{"formula": "clean tungsten (110) surface", "case": "trimethylaluminium adsorbed on a full inhibitor layer of butanethiol (bound by BuSH → C4H9* + S* + ½ H2; 2.7 per nm²), slab cell with a surface area of 1.48 nm²", "xc": "r2SCAN+rVV10", "shortest distance from the molecule's Al to an inhibitor's S [Å]": 2.54, "height of the precursor's Al above the undisturbed layer's top heavy atom [Å]": -0.2, "net Bader charge of the adsorbed molecule [e]": 0.00}